r2SCAN0 run on NaLi₂Ti₃H₃F₁₈ [#1] finished: net moment = 0.0 μB per atom
r2SCAN+rVV10 run on beryllium diphosphide [#33] finished: net moment = 0.0 μB per atom